First-principles data

At the PBE0 level, Mg on Al's site next to Si on Al's site in rhombohedral LaAlO3 [R-3c] (remark: a level of Mg_Al–Si_Al may be missing) shows a pairing energy (positive means attraction) for (Mg_Al–Si_Al)^{2+} formed from Mg_Al^{1+} + Si_Al^{1+} of 0.10 eV, a pairing energy (positive means attraction) for (Mg_Al–Si_Al)^{1+} formed from Mg_Al^{0} + Si_Al^{1+} of 0.19 eV and a pairing energy (positive means attraction) for (Mg_Al–Si_Al)^{0} formed from Mg_Al^{1-} + Si_Al^{1+} of 0.29 eV.